First-principles data

O vacancy with 2 N in place of 2 O beside it near the interface of amorphous HfO2 on amorphous InGa3Zn2O8, depth in a-HfO2 = 0.2 Å, relative to interface 1 by DFT (r2SCAN) (remark: one site in one model; one charge is only metastable; the glass itself may hold the carrier; a nearby site is lower; a lower state of another sort isn't counted; includes a wider rearrangement of the stack; the same calculation in HSE06 missed its lab check) => ε(+6/+5) − E_VBM, a-InGa3Zn2O8 0.12 eV
missing O atom near the interface of amorphous Al2O3 with amorphous InGa3Zn2O8, depth in a-Al2O3 = 0.7 Å, relative to interface 1 by TASK (remark: one site in one model; one charge is only metastable; includes a wider rearrangement of the stack; an unsure charge correction; a lower structure may be missing; the same calculation in HSE06 missed its lab check) => ε(+2/+1) − E_VBM, a-InGa3Zn2O8 3.63 eV, ε(+2/0) − E_VBM, a-InGa3Zn2O8 3.34 eV